Within strained cells' stresses (r2SCAN+D4), tetragonal gold(I) chloride (space group I4_1/amd, no. 141) is found to have a longitudinal modulus, as AMSET was given it of 26 GPa.